Computed values

Task: estimate the RPBE on r²SCAN+rVV10 geometries result for one ruthenium atom on an unsupported 1H-phase MoSe2 monolayer with one selenium vacancy on the upper side (remark: not checked against measurements; from below, a trap on the path costs more to leave; assumes that the spin changes freely).
Answer: top-to-bottom penetration barrier (E_b) from the as-landed adsorbed state 2.74 eV and through-layer migration barrier for an atom landing on the lower face, relative to its landing site 0.65 eV

Task: estimate the r²SCAN with HSE06 band edges result for vanadium (V, which isn't a vacancy) on Al's site in Al7BN8 in Cm (an ordered alloy, on the 4b site with 4 N neighbours at a mean 1.90 Å) (remark: less sure for a partly filled d or f shell; the host's gap may be too narrow; this method missed its lab check).
Answer: ε(2+/+) − E_v 2.28 eV, E_c − ε(2+/+) 2.80 eV, ε(+/0) − E_v 2.59 eV, E_c − ε(+/0) 2.49 eV, ε(0/-) − E_v 4.21 eV and E_c − ε(0/-) 0.88 eV

Q: What does PBEsol + transition-state theory with r²SCAN vibrations give for a surface Hf vacancy on Hf/Si-terminated Hf2Si(101) (CuAl2 structure) (bulk-terminated, minimum-surface-energy termination) (remark: the same calculation in r2SCAN missed its lab check on pure metals' adatoms; this ideal face wouldn't be stable in equilibrium; the path runs obliquely to this direction)?
A: The log10 D_defect (cm²/s) at 300 °C, ⊥ [-1-11] is -22.5, the log10 of the surface diffusion coefficient for mass transport times layer thickness, δD_s in cm³/s, at 100 °C across [-1-11] for the stoichiometric crystal is -51.7, the log10 of the surface diffusion coefficient for mass transport times layer thickness, δD_s in cm³/s, at 300 °C across [-1-11] for the stoichiometric crystal is -37.0 and the log10 of the surface diffusion coefficient for mass transport times layer thickness, δD_s in cm³/s, at 400 °C across [-1-11] for the stoichiometric crystal is -32.9.

Q: What does transition-state theory on r²SCAN+rVV10 give for the reaction O-H* + WF6 → O-WF5* + HF (first ligand exchange) on α-cristobalite SiO2(101) with 4.9 single silanols per nm² (1.63 nm² cell) (remark: this method missed its lab check on barriers)?
A: The log10 of the reaction rate per free site in s⁻¹ from the gas at 1 Torr and 100 °C is -5.1, the log10 of the reaction rate per free site in s⁻¹ from the gas at 1 Torr and 200 °C is -4.0, the log10 of the reaction rate per free site in s⁻¹ from the gas at 1 Torr and 300 °C is -3.3, the log10 of the reaction rate per free site in s⁻¹ from the gas at 1 Torr and 400 °C is -2.8, the log k (base 10, s⁻¹) referenced to the adsorbed state, T = 100 °C is 1.5 and the log k (base 10, s⁻¹) referenced to the adsorbed state, T = 200 °C is 3.4.

Task: estimate the PBE0-D3(BJ) on r²SCAN+rVV10 geometries result for the reaction Ti-O + NH3 → Ti-NH2 + H-O of one molecule with one Ti-O bond in amorphous TiO2 (at one 1.82 Å bond picked as typical, with the attacked Ti bonded to 5 O, and the leaving O to 2 Ti at an angle of 146° to the bond) (remark: barely checked against measurements; a learned potential made the glass; other bonds change too; probably about 0.2 eV too low, to judge by coupled cluster on molecules; the search is unsure in glasses with a metal; the attacked bond doesn't fully break).
Answer: TS energy (relative to the isolated molecule and bare glass) 2.12 eV and activation energy relative to the molecule's lowest-energy state next to the bond 1.00 eV

Q: What does r²SCAN+rVV10 on rescaled rev-vdW-DF2 geometries give for W substituting for one Ru atom at a depth of 4.2 Å in Ru(0001) (remark: the same calculation in rev-vdW-DF2 missed its lab check on pure metals)?
A: The ΔE_sub (W from W(s), Ru to Ru(s)) is -0.15 eV.

Q: What does RPBE//rev-vdW-DF2 give for the reaction Mo(HBr)NBr* → MoNBr* + HBr* on Mo/N-terminated β-Mo2N(001)?
A: The E_a from the adsorbed reactant is 0.39 eV.

Task: estimate the r²SCAN+rVV10 on r²SCAN geometries result for the recoil ejection of OH from the surface of amorphous HfO2 with 6.7 OH per nm² (center-of-mass impulse on OH along the outward normal, with its O atom 0.54 Å below the highest atom and 1 O-Hf bond to the substrate, cell area 1.19 nm², T = 0 K) (remark: not checked against measurements; a learned potential made the glass).
Answer: ΔE for removal of neutral OH to infinity (all atoms frozen) 5.99 eV

Q: What does rev-vdW-DF2//r²SCAN+rVV10 give for the reaction Si(nPr)(OMe)3 → Si(nPr)(OMe)2* + OMe* (opening one of the surface's Si-Si bonds; Si(nPr)(OMe)3 = trimethoxy(propyl)silane) on Si(100)-(2×1):H with one H per dimer atom (1.18 nm² supercell) (remark: r2SCAN+rVV10 missed its lab check on barriers)?
A: The E_a from the adsorbed state is 1.61 eV and the apparent barrier (transition state vs. separated reactants) is 1.10 eV.

Task: estimate the HSE06 (partly with r²SCAN force constants) + T-matrix and Boltzmann transport result for a fluorine-for-phosphorus substitution (F_P) in cubic aluminum monophosphide (zero net charge, vacancy-interstitial-type complex with fluorine off-center, concentration 1x10^20 cm^-3) (remark: the same calculation in r2SCAN missed its lab check).
Answer: lattice thermal conductivity at 300 K with a boundary scattering length of 20 nm 9.77 W m⁻¹ K⁻¹, lattice thermal conductivity at 300 K with a boundary scattering length of 100 nm 17.5 W m⁻¹ K⁻¹ and lattice thermal conductivity at 300 K with a boundary scattering length of 1000 nm 27.9 W m⁻¹ K⁻¹

Q: What does RPBE//rev-vdW-DF2 give for SiCl2 adsorbed on Rh(111) (remark: the same calculation in rev-vdW-DF2 missed its lab check on binding energies)?
A: The adsorption free energy in the harmonic approximation at 200 °C and 10 Pa is -1.22 eV, the adsorption free energy in the harmonic approximation at 300 °C and 10 Pa is -0.96 eV and the adsorption free energy in the harmonic approximation at 400 °C and 10 Pa is -0.71 eV.

Task: estimate the r²SCAN+rVV10 result for Ga adatom on a free-standing 1T-TiS2 monolayer containing a single top-layer S vacancy (remark: not checked against measurements).
Answer: top-to-bottom penetration barrier (E_b) from the as-landed adsorbed state 2.17 eV and through-layer migration barrier for an atom landing on the lower face, relative to its landing site 2.15 eV

Task: estimate the HSE06 on r²SCAN geometries result for a Zn atom (bonded to 5 O; 3.05 Å from the defect) at interstitial H (charge -1; as H on metal; nearest metals Zn at 1.7 Å, In at 2.0 Å, Ga at 2.4 Å, Zn at 3.0 Å and Ga at 3.1 Å) in non-crystalline InGaZnO4 formed by cooling at 3 kelvin per picosecond (remark: such values missed their lab check; a learned potential made the glass; usually not the lowest form at this charge).
Answer: ⁶⁷Zn NMR quadrupolar coupling parameter C_Q 12.2 MHz

Q: What does r2SCAN give for a bismuth-for-zinc substitution (Bi_Zn) in inverse spinel dizinc stannate in P4122 (Wyckoff position 4c, coordinated by 4 O at an average distance of 1.99 Å)?
A: The shortest Bi–O separation, defect charge +3 is 2.05 Å, the Bi displacement from the ideal lattice site, charge state +3 is 0.02 Å, the shortest Bi–O separation, defect charge +2 is 2.11 Å, the Bi displacement from the ideal lattice site, charge state +2 is 0.03 Å, the shortest Bi–O separation, defect charge +1 is 2.16 Å and the Bi displacement from the ideal lattice site, charge state +1 is 0.01 Å.

Task: estimate the B2GP-PLYP-D3(BJ)//ωB97X-D3(BJ) result for the gas-phase dissociative electron attachment e⁻ + ZnMe(SH) → ZnMe + SH⁻ (remark: not checked against measurements).
Answer: thermodynamic threshold energy at 0 K 1.47 eV

Q: What does HSE06 on r²SCAN geometries give for an O atom (bonded to 1 In and 3 Zn; 2.91 Å from the defect) at an O vacancy holding one H (charge -1; as H on metal; the missing O was bonded to 4 Zn; nearest metals Zn at 1.5 Å, Zn at 1.7 Å, In at 2.1 Å, Zn at 2.7 Å and Zn at 3.3 Å) in amorphous In-Ga-Zn oxide (In:Ga:Zn = 1:1:4) (remark: such values missed their lab check; a learned potential made the glass; it may ionize in a larger cell; metals trap two of the electrons, and in HSE06 such forms are almost never as stable as charge +1; the sign means little, as η is near 1)?
A: The nuclear quadrupole coupling constant C_Q of ¹⁷O is 2.94 MHz.

Task: estimate the r2SCAN result for cubic ZrPt3 (relaxed using the r2SCAN functional).
Answer: areal ballistic conductance for transport normal to the (001) plane 0.110 ×10¹⁵ S/m², areal ballistic conductance for transport normal to the (110) plane 0.121 ×10¹⁵ S/m² and areal ballistic conductance for transport normal to the (111) plane 0.125 ×10¹⁵ S/m²

Q: What does r2SCAN give for a Zn atom (neighbours O at 1.96, 1.96 and 1.98 Å; H at 1.65 Å; nearest metal Ga at 3.03 Å; 1.65 Å from the defect) at an O vacancy holding one H (charge -1; as H on metal; the missing O was bonded to 1 In, 1 Ga and 1 Zn; nearest metals Ga at 1.4 Å, In at 1.8 Å, Zn at 2.2 Å, In at 3.2 Å and Zn at 3.3 Å) in In-Ga-Zn oxide (amorphous, 4:2:3 metal atomic ratio) (remark: such values missed their lab check; a learned potential made the glass; it may ionize in a larger cell; metals trap two of the electrons, and in HSE06 such forms are almost never as stable as charge +1)?
A: The ⁶⁷Zn NMR quadrupolar coupling parameter C_Q is 17.0 MHz and the η_Q is 0.53.

Task: estimate the DLPNO-CCSD(T)/CBS//B3LYP-D4 plus ωB97M-V/SMD solvation result for Si–C bond cleavage by aqueous OH⁻ in the low-k organosilicate cluster model Si(OH)2F-CH3 (plus 3 explicit H2O, etchant conc. 1 M, proceeding associatively) (remark: this method missed its lab check).
Answer: Gibbs energy change ΔG for forming the prereaction complex from the separated reactants at 25 °C -13.8 kJ/mol, Gibbs free energy of the first transition state (Si-O bond formation and H transfer) relative to the separated reactants at 25 °C 39.7 kJ/mol, free energy ΔG of the reaction intermediate referenced to infinitely separated reactants (adduct, 25 °C) 2.3 kJ/mol, Gibbs energy at 25 °C of the second activated complex (Si–C bond scission and 2 hydrogen transfers) taking the separated reactants as zero 123.2 kJ/mol and product-complex free energy at 25 °C, referenced to the free reactants -109.7 kJ/mol

Task: estimate the PBE0-D3(BJ)/SMD//B3LYP-D4 with no outer waters and a literature proton hydration energy result for the aqueous half-reaction [Ce(C4H4O6)(H2O)6]²⁺ + e⁻ ⇌ [Ce(C4H4O6)(H2O)6]⁺ (ligand, in any protonation state: L-tartrate) (remark: the same calculation in ωB97M-V/SMD missed its lab check; the method's mean absolute error on like measurements is 0.38 V).
Answer: standard potential E° vs. SHE 1.89 V

Q: What does RPBE//rev-vdW-DF2 give for the surface reaction NH3_ads → NH2_ads + H_ads on Mo(110) with 7.1 × 10¹⁴ cm⁻² of preadsorbed F (surface cell area 1.12 nm²) (remark: the barrier may be too high, as the path starts above the reactants' lowest state; the layer rearranges into a higher form than its reference, and a lower one may exist)?
A: The E_a from the adsorbed reactant is 1.19 eV, the activation energy of the reverse reaction from the separately adsorbed products is 1.33 eV and the coverage-induced shift of the transition-state energy from its clean-surface value, both relative to the gas phase is 0.41 eV.

Task: estimate the transition-state theory on PBE0-D3(BJ) on r²SCAN+rVV10 geometries result for one NH3 molecule in amorphous hydrogenated silicon carbide (a-SiC:H) containing 42 at.% hydrogen (Si40C44H60 model) (remark: not checked against measurements; the glass is a bond-switching model; uncertain by an order of magnitude or more; a real film may be far more permeable; in some cells a lower path may be missing).
Answer: decadic logarithm of the gas permeability coefficient in mol/(m s Pa), low-concentration limit, 25 °C, median of 5 model cells -37.0, decadic logarithm of the gas permeability coefficient in mol/(m s Pa), low-concentration limit, 200 °C, median of 5 model cells -29.3 and decadic logarithm of the gas permeability coefficient in mol/(m s Pa), low-concentration limit, 400 °C, median of 5 model cells -25.3

Q: What does TASK give for LiC6 in P6/mmm (remark: not checked against measurements)?
A: The areal ballistic conductance for transport normal to the (0001) plane is 0.278 ×10¹⁵ S/m², the areal ballistic conductance for transport normal to the (10-10) plane is 0.733 ×10¹⁵ S/m², the areal ballistic conductance for transport normal to the (11-20) plane is 0.717 ×10¹⁵ S/m², the areal ballistic conductance for transport normal to the (10-11) plane is 0.547 ×10¹⁵ S/m² and the average Sharvin conductance per unit area over all plane orientations is 0.600 ×10¹⁵ S/m².

Q: What does ωB97M-V/SMD//B3LYP-D4 give for W-O cleavage by aqueous acetic acid in a WO2(OH)-OWO2OH cluster representing WO3 (microsolvated by 3 extra waters, 1 mol/L etchant, metal binds the entering ligand first) (remark: this method missed its lab check; includes the metal's uptake of water; the metal may hold too few waters; forms with a further bridge, which can be much lower, were left out)?
A: The Gibbs energy change ΔG for forming the prereaction complex from the separated reactants at 25 °C is -33.5 kJ/mol, the Gibbs free energy change at 25 °C from the separated reactants to transition state 1 (W-O bond-forming step) is 5.5 kJ/mol, the Gibbs free energy of the first intermediate (bond intact, new non-water ligand on the metal) relative to the separated reactants at 25 °C is -26.5 kJ/mol, the relative Gibbs energy of TS2 (hydrogen transfer, 25 °C, separated reactants as zero) is -4.9 kJ/mol, the relative free energy of the bond-intact second intermediate bearing a new non-aqua ligand on the metal (25 °C, sum of isolated reactants set to zero) is -7.0 kJ/mol and the product-complex free energy at 25 °C, referenced to the free reactants is 12.8 kJ/mol.

Q: What does r²SCAN+rVV10 on rescaled PBEsol geometries give for the [1-10]-oriented step edge on the (110) face of moly disilicide (C11b structure, unreconstructed, one layer high, from the vicinal (2 2 -1) surface with terraces 15.6 Å wide, third lowest-energy edge termination in PBEsol at midway chemical potentials, whose least coordinated atom is Mo with 5 neighbours, with 1 fewer Si atom per period than the crystal and its terraces would have) (remark: run without spin, though a magnetic state lies lower; such dipoles came out smaller than the few measured ones)?
A: The step-edge dipole p_step per unit cell along the step (positive if the work function drops) is 0.542 D.

Q: What does r²SCAN ΔSCF on r²SCAN+rVV10 geometries give for a Si atom (bonded to 4 F, and to W of the surface) of intact adsorbed SiF4 on clean (110) surface of tungsten (surface concentration Γ = 0.88 nm⁻²) (remark: its lab check passed, but had no case like this; partly dissociated, with a bond stretched by over 18%; at best metastable, as a reacted form is lower)?
A: The silicon 2p3/2 electron binding energy below the Fermi level after calibration against a single experimental peak is 101.95 eV.

Task: estimate the B2GP-PLYP-D3(BJ)//ωB97X-D3(BJ) result for the polar dissociation of an isolated TaCl2(OH) molecule to TaCl(OH)⁺ and Cl⁻ by electron impact (remark: not checked against measurements; a ground state's spin is unsure).
Answer: thermodynamic threshold energy at 0 K 8.65 eV

Q: What does r²SCAN+rVV10 give for Mo(CO)6 adsorbed on diamond(100)-(2×1) with one H on each dimer atom (non-dissociative adsorption, θ = 0.99 nm⁻²)?
A: The deformation energy of the substrate is 0.00 eV, the deformation energy of the adsorbate is 0.01 eV, the adsorbate-surface interaction energy E_int at the adsorbed geometry is -0.38 eV and the nonlocal vdW term of the adsorption energy is -0.34 eV.

Task: estimate the scalar-relativistic r²SCAN result for the Nb + Os system (two neutral atoms in free space) (energetically lowest electronic state obtained).
Answer: highest occupied molecular orbital energy at a separation of 1.4 Å -3.45 eV, highest occupied molecular orbital energy at a separation of 1.5 Å -3.52 eV, highest occupied molecular orbital energy at a separation of 1.6 Å -3.59 eV, highest occupied molecular orbital energy at a separation of 1.8 Å -3.64 eV and highest occupied molecular orbital energy at a separation of 2 Å -3.74 eV

Task: estimate the PBE0-D3(BJ)/SMD//B3LYP-D4 with 12 explicit outer waters result for the 2-electron reduction of aqueous [SbCl2(OH)4]⁻ to [SbCl2(OH)2]⁻ with uptake of 2 H⁺ and loss of 2 H2O (remark: the method's mean absolute error on like measurements is 0.19 V).
Answer: standard potential E° vs. SHE 0.74 V

Q: What does rev-vdW-DF2 on r²SCAN+rVV10 geometries give for the reaction Si-O + H2 → Si-H + H-O of one molecule with one Si-O bond in organosilicate glass (SiCOH) with one methyl group to three Si (modelled as Si30C10O55H30) (at one 1.63 Å bond picked for a low transition state, with the attacked Si bonded to 4 O, and the leaving O to 2 Si at an angle of 126° to the bond) (remark: barely checked against measurements; the glass is a bond-switching model; probably about 0.2 eV too low, to judge by coupled cluster on molecules)?
A: The TS energy (relative to the isolated molecule and bare glass) is 2.13 eV and the activation energy relative to the molecule's lowest-energy state next to the bond is 2.25 eV.

Task: estimate the transition-state theory with Eckart tunneling on PW6B95-D3(BJ)//ωB97X-D3(BJ) result for the gas-phase oxidative addition MoCp2 + H2 → MoH2Cp2 (remark: the same calculation in ωB97M-V missed its lab check on rates; needs a change of spin, so may be far slower; may be far slower at low pressure; a path in another spin may be far faster).
Answer: log10 k (k in cm³ molecule⁻¹ s⁻¹, 100 °C, triplet path, high-pressure limit) -23.1, log10 k (k in cm³ molecule⁻¹ s⁻¹, 200 °C, triplet path, high-pressure limit) -20.5, log10 k (k in cm³ molecule⁻¹ s⁻¹, 300 °C, triplet path, high-pressure limit) -18.8 and log10 k (k in cm³ molecule⁻¹ s⁻¹, 400 °C, triplet path, high-pressure limit) -17.6